compound; space group; case; theory; remark; result
O_i in amorphous InGaZnO4 with a low mass density of 5.24 g/cm³; -; at a site where it rests at charge 0 as a peroxide ion, with O bonded to Ga at 1.99 Å, In at 2.21 Å, and O bonded to Zn at 2.07 Å, In at 2.25 Å, Zn at 2.29 Å, Fermi level at the conduction band minimum, against ½O2; r2SCAN; "a learned potential made the glass; not checked against measurements, and a related check on crystals missed; a single hole may be bound too weakly; one site in one model; a lower form of another sort isn't counted; the holes would rather be in the valence band"; formation energy in charge state -1 0.20 eV
gaseous MoH(CO)3; -; name: tricarbonylhydridomolybdenum; ωB97M-V//ωB97X-D3(BJ); -; "E(cation//cation) − E(cation//neutral) -1.07 eV; anion relaxation energy (E_relaxed − E_neutral geometry) -0.62 eV"
wurtzite Al0.75Sc0.25N with Zn on 4.17% of the cation sites and O on 4.17% of the anion sites; -; fully relaxed, single Al34Sc12Zn2N46O2 SQS; r2SCAN+rVV10; -; "mean Born effective charge of aluminum at right angles to the c axis 2.61 e; mean Z*zz of Al (z ∥ c) 2.71 e; mean Born effective charge of scandium at right angles to the c axis 3.04 e; mean Z*zz of Sc (z ∥ c) 3.26 e; mean Born effective charge of zinc at right angles to the c axis 1.80 e; mean Z*zz of Zn (z ∥ c) 2.07 e"
an isolated pair of neutral Se and Nb atoms; -; lowest electronic state found, the interaction energy over the bare nuclei's repulsion; scalar-relativistic r2SCAN; not checked against measurements; "screening function at r = 0.7 Å 0.0230; screening function at r = 0.8 Å 0.0162; screening function at r = 0.9 Å 0.0116; screening function at r = 1 Å 0.00841; screening function at r = 1.1 Å 0.00605; screening function at r = 1.2 Å 0.00432"
Ru(dmbd)(CO)3 adsorbed on Ru(0001); -; dmbd: 2,3-dimethylbutadiene; detailed balance with unit sticking on RPBE//rev-vdW-DF2; "the same calculation in rev-vdW-DF2 missed its lab check on binding energies; a ligand is bound by another atom than usual; some starts fell apart, so it may be short-lived"; "log10 of the thermal desorption rate constant k_des in s⁻¹ at 200 °C 10.2; log10 of the thermal desorption rate constant k_des in s⁻¹ at 300 °C 12.0; log10 of the thermal desorption rate constant k_des in s⁻¹ at 400 °C 13.2"
gas-phase dissociative ionization e⁻ + MoCp(CO)2(NO) → Mo(CO)2(NO) + Cp⁺ + 2 e⁻; -; -; ωB97M-V//ωB97X-D3(BJ); "not checked against measurements; the double hybrid and the other functionals disagree"; thermodynamic threshold energy at 0 K 13.44 eV
decomposition of adsorbed Al(CH3CH(CH2)CH3)Cl2 to adsorbed AlCl2 and CH3CH(CH2)CH3 on aluminum-terminated Al3Ti(110); -; -; rev-vdW-DF2; "this method missed its lab check; the saddle has no imaginary mode on a rigid slab"; "activation energy from the adsorbed reactant 0.45 eV; transition-state energy relative to the gas-phase reactant -1.46 eV"
cobalt on the Al sublattice at the Σ3 (111)[1-10] symmetric tilt grain boundary in RuAl with the CsCl structure; -; segregant areal density 1.62 nm^-2; LDA + Landauer transport; "the same calculation in r2SCAN missed its lab check on pure metals' clean boundaries; what a magnetic solute adds depends strongly on the functional; may not be converged"; "spin-up specific resistance 3.58 fΩ m²; spin-down channel area-specific resistance 3.32 fΩ m²"
amorphous HfO2 between Ru(0001) electrodes; -; "O atom (bonded to 3 Hf at 2.15 to 2.20 Å and 1 Ru at 2.17 Å; 2.2 Å into the amorphous HfO2 from the electrode's outer plane) in a stack"; PBEsol ΔSCF on r2SCAN geometries; "atoms' shifts narrowly missed their lab check; one small model of the interface; the stack has a lower, rebuilt form; the oxide's binding energies are probably too high"; binding energy of the oxygen 1s core level from the Fermi energy, calibrated using one experimental line 530.49 eV
CH3NCH(ads) on NiSi2(111) with Si termination; -; -; rev-vdW-DF2; this method missed its lab check; ΔE_form with CH4, NH3 and H2 gases as the energy reference 2.36 eV
slab model of the monoclinic Hf0.5Zr0.5O2 (100) surface (P21/c, free-standing, 4 cation layers); -; interleaved Hf and Zr atomic planes, adsorbate-free; r2SCAN+rVV10; not checked against measurements; "separation of cation layers 1 and 2 (layer 1 outermost, mean of the two faces) 2.198 angstrom; separation of cation layers 2 and 3 (layer 1 outermost, mean of the two faces) 2.801 angstrom"
gaseous SnH2(OH2); -; name: aquadihydridotin; ωB97M-V//ωB97X-D3(BJ); -; "Sn 5p character of the orbital vacated on vertical ionization 54 %; Sn 5s character of the orbital vacated on vertical ionization 23 %; H 1s character of the orbital vacated on vertical ionization 21 %; r_rms of the orbital vacated on vertical ionisation 1.8 angstrom"
silicon at the [1-10] tilt Σ11 (113) symmetric coincidence-site-lattice grain boundary in FCC Al; -; 0.93 nm² per solute atom; r2SCAN; this method missed its lab check; segregation energy at the most stable site, relative to a substitutional site in bulk Al (negative = favorable segregation) -0.16 eV
Cu in place of one Ni atom 4.0 Å below the Ni/Si-terminated NiSi(111) surface; -; axes b < a < c; r2SCAN+rVV10 on rescaled rev-vdW-DF2 geometries; the same calculation in rev-vdW-DF2 missed its lab check on pure metals; Cu_Ni defect formation energy (μ_Cu from solid Cu, μ_Ni from ferromagnetic bulk Ni) 1.29 eV
cubic indium oxide; -; substitutional Cu impurity at the In site (Cu_In), charge +1, spin 3/2, on the In site with 6 O at a mean 2.18 Å, about C1 symmetry, nucleus: In with 6 O at 2.11 to 2.26 Å, 3.97 Å from the atom with the most spin; r2SCAN on HSE06 geometries; "the ground state is unsure; the isotropic part lacks core polarization"; "A_iso(¹¹⁵In) -51.8 MHz; ¹¹⁵In anisotropic HF coupling A_aniso (A∥ = A_iso + 2A_aniso) -0.95 MHz"
amorphous In-Ga-Zn oxide (In:Ga:Zn = 2:1:1); -; "O atom (bonded to 2 In, 1 Ga and 1 Zn; 2.84 Å from the defect) at an O vacancy (charge 0; the missing O was bonded to 2 In, 1 Ga and 1 Zn; nearest metals Ga at 1.7 Å, In at 2.0 Å, In at 2.2 Å, Zn at 2.2 Å and Zn at 3.1 Å)"; HSE06 on r2SCAN geometries; "such values missed their lab check; a learned potential made the glass; it may ionize in a larger cell"; ¹⁷O NMR quadrupolar coupling parameter C_Q -2.98 MHz
rock salt GaN with Zn on 16.7% of the cation sites and Ti on 16.7% of the cation sites; -; stress-free, one quasi-random Ga32Zn8Ti8N48 cell; r2SCAN+rVV10; not checked against measurements; lattice parameter a 4.239 angstrom
gas-phase reaction HfCl3(OtBu) → HfCl3(OH) + Me2C=CH2; -; -; ωB97M-V//PBE0-D3(BJ); not checked against measurements; "enthalpy of activation, ΔH‡, at T = 298 K for one step 205.9 kJ/mol; single-step barrier height in Gibbs free energy at 298 K and 1 bar 201 kJ/mol; single-step barrier height in Gibbs free energy at 500 K and 1 bar 198 kJ/mol; single-step barrier height in Gibbs free energy at 700 K and 1 bar 195 kJ/mol"
oxygen vacancy (V_O) close to the interface between amorphous Al2O3 and amorphous In3GaZn2O8; -; 1.4 Å into the amorphous Al2O3 from interface 2, total charge 0, reaction: the O vacancy + H2 → 2 H on its cations; HISS; "one path at one site in one model; the reactants have a lower arrangement; not checked against measurements"; IS energy referenced to the separated reactants, neutral site and gas-phase H2 0.74 eV
B in place of one Si atom in the top plane of the Mo/Si-terminated tetragonal MoSi2(110) surface; -; B relaxes off the site; rev-vdW-DF2; this method missed its lab check on pure metals; "B-on-Si defect formation energy E_f (chemical potentials: gas-phase BH3 − 3/2 H2 for B, elemental solid for Si) 0.18 eV; E_seg (vs. equivalent site 4.5 Å deep, negative when this site is preferred) -0.40 eV"
a-InGaZnO (In:Ga:Zn = 2:1:2); -; "H atom (neighbours Zn at 1.59 Å (which has 3 O), In at 2.18 Å (5 O); nearest O at 2.54 and 2.83 Å) at an O vacancy holding two H (charge 0; as two H on metals; the missing O was bonded to 2 In, 1 Ga and 1 Zn; nearest metals Zn at 1.9 Å, In at 2.2 Å, Ga at 2.3 Å, In at 2.6 Å and Zn at 3.1 Å)"; HSE06 on r2SCAN geometries; "such values missed their lab check, which had only other elements; a learned potential made the glass; includes a lasting rearrangement of the glass"; "²H quadrupole coupling constant C_Q 0.071 MHz; EFG asymmetry parameter η 0.04"
amorphous SiO2 surface bearing 4.1 OH groups per nm²; -; "reaction [C8H10O2Si]H* + RuO4 → [C8H10O2Si]ORuO2(OH)* at a full inhibitor layer of trimethoxy(phenyl)silane (bound by SiPh(OMe)3 + H* → SiC8H11O2* + CH4O; 2.1 per nm²), less one molecule per cell,, surface cell area 1.45 nm², p = 10 Pa"; transition-state theory on rev-vdW-DF2//r2SCAN+rVV10; "not checked against measurements; a lower path may exist; one patch of a glass that a learned potential made; the reference layer relaxed to a lower form; the slab has a lower form; with estimated vibrations"; "Arrhenius activation energy for reaction from the adsorbed state (250 °C) 0.91 eV; log10 of the forward rate constant from the adsorbed state (s⁻¹) at 250 °C 2.9; log10(k_rev/s⁻¹) at 250 °C -4.3; base-10 logarithm of the reactive sticking coefficient, 250 °C -9.0"
diamond cubic Si; Fd-3m; interstitial Mo, neutral; r2SCAN + T-matrix and Boltzmann transport; "this method missed its lab check; rough, as it's largely extrapolated to long waves"; phonon heat conductivity for 1 × 10²¹ defects per cubic centimeter at 300 K 23.2 W m-1 K-1
wurtzite gallium nitride; #186; substitutional Cu impurity at the Ga site (Cu_Ga), charge -1, spin 1/2, about Cs symmetry, nucleus: Cu with 4 N at 1.96 to 2.05 Å, part of the defect and with the most spin; PBEsol on HSE06 geometries; "transition-metal guests' couplings missed their lab check; not a gapped ground state in this method; the orbital term is left out, and may be large"; ⁶³Cu anisotropic hyperfine constant b (A∥ = a + 2b) 160 MHz
clean Cu(111) surface; -; "reaction [C4H10N]* + HfCl4 → Cl* + [C4H10N]HfCl3 at a full inhibitor layer of butylamine (bound by BuNH2 → C4H10N* + ½ H2; 6.1 per nm²), less one molecule per cell,, surface cell area 1.48 nm², p = 10 Pa"; transition-state theory on optB88-vdW//r2SCAN+rVV10; "not checked against measurements; with estimated vibrations"; "Ea,des of the gaseous product at 250 °C (Arrhenius) 1.04 eV; log10 of the first-order rate constant for desorption of the gaseous product in s⁻¹ at 250 °C 8.9"
Σ35 (513)[11-2] symmetric tilt grain boundary in rock-salt TiN; -; -; r2SCAN; not checked against measurements; "γGB 2.518 J m-2; interfacial excess volume per unit area 0.58 angstrom"
O3 on the clean rutile SnO2(110) surface; -; not dissociated, surface concentration 0.78E14 cm-2; r2SCAN+rVV10; -; "shortest bond from adsorbate O to surface Sn 2.07 angstrom; d(O_ads–O_surf), shortest 1.71 angstrom; largest change in O-O bond length on adsorption 0.188 angstrom"
an isolated pair of neutral Ar and Ga atoms; -; lowest electronic state found, relative to the separate atoms; scalar-relativistic Hartree-Fock; not checked against measurements; "E_int at R = 0.2 Å 10447.3 eV; E_int at R = 0.25 Å 6429.9 eV; E_int at R = 0.3 Å 4143.2 eV; E_int at R = 0.35 Å 2807.5 eV; E_int at R = 0.4 Å 1992.7 eV; E_int at R = 0.45 Å 1467.1 eV"
conversion of surface-bound MoF6 and BH2 into surface-bound MoF5 and BH2F on Mo(110); -; -; harmonic transition-state theory on RPBE//rev-vdW-DF2; "an adsorbed state has a lower form, perhaps behind a barrier; the path may rise further; a lower minimum lies just before the saddle; only an estimate, as no saddle converged; further bonds break past the saddle"; "log10(kf/s⁻¹) at 200 °C, per site at unit coverages 13.0; log10(kf/s⁻¹) at 300 °C, per site at unit coverages 13.1; log10(kf/s⁻¹) at 400 °C, per site at unit coverages 13.0"
wurtzite BeO; P63mc; vanadium (V, which isn't a vacancy) on Be's site; DD-RSH-CAM; this method missed its lab check on levels; FWHM at 300 K of the luminescence from hole capture by a centre of charge 0 0.90 eV
gas-phase formation of Nb(SiH3)(CH3)2Cl2 and CH4 from Nb(CH3)3Cl2 and SiH4 by silylation; -; -; ωB97X-D3(BJ); -; "d(Nb–Si) of the new bond in the first product 2.55 angstrom; Nb-Si Mayer BO (bond formed, product 1) 0.98; net atomic charge of Nb in the first product by Hirshfeld partitioning 0.66 e; length of the new hydrogen–carbon bond in the second reaction product 1.10 angstrom; Mayer bond order between the newly bonded H and C atoms in the second product 1.00"
fluorinated (-111) facet of m-ZrO2 carrying 18.0 F per square nanometre; -; reaction Zr* + THF(g) → Zr(THF)* at a top Zr atom (originally bonded to already come out onto the surface, 6.4 Å from its site, and has 6 F), rebuilt surface, 1.33 nm² simulation cell; rev-vdW-DF2//r2SCAN+rVV10; "not checked against measurements; includes a rearrangement of the surface; the surface has many rebuilt forms, and lower ones may exist; the surface is metastable, as it has a lower form"; energy change on ligand uptake -1.36 eV